First-principles data

r2SCAN predicts that UCs2O2Cl4 (C2/m, monoclinic) (under biaxial strain of +4.5% in the (010) plane) has a strain normal to the (010) plane of -2.995 %.
HSE06+D3 predicts that SeO2 (Pmc21, orthorhombic) (under biaxial strain of -1% in the (010) plane) has a strain normal to the (010) plane of 0.591 %.